| formula | symmetry | theory | result |
|---|---|---|---|
| ordered Hf₀.₅Ti₁.₅MoC₂N | C2, No. 5 | r2SCAN | mean Hf–neighbor distance (6 nearest neighbors) 2.219 angstrom; mean Ti–neighbor distance (6 nearest neighbors) 2.162 angstrom |
| HfVSn2O8 | Immm | HSE06 | mean Hf–neighbor distance (6 nearest neighbors) 2.068 angstrom |